Within r2SCAN+D3(BJ)-ATM, V4TiHf in F-43m is found to have a volume of 15.3 Å³/atom.

Within SOGGA, KRbF2 in Fm-3m is found to have a lowest optical phonon at the zone centre (negative if imaginary) of 126.1 cm⁻¹.

Within r2SCAN, Li3AsSe3S in Cm (on the lattice of Li3SbSe3S) is found to have a theoretical smallest direct gap of 1.758 eV.

Within r2SCAN, AgKPo in P4/nmm is found to have a formation energy of -0.61 eV/atom.